## SrNd2Al2O7 in I4/mmm
HSE06 results
remark: 4f levels left out
calculated band gap: 4.7 eV

## TaW7 in #229
BEEF-vdW results
net magnetization: 0.0 μ_B/atom

## Bi16Zr7SnO40 in Cm
r2SCANh results
enthalpy of formation: -2.0 eV atom⁻¹

## kesterite Ag2ZnSnTe4
the study of doping limits (r2SCAN+rVV10, against HSE06's band edges) results
n-type pinning energy below the CBM: 0.28 eV
EF − EV at the p-type doping limit: -0.04 eV